Crystal & Theory & Energy of formation [eV/atom] \\
\hline
Heusler SnVFe2 & PBE0 & 0.05 \\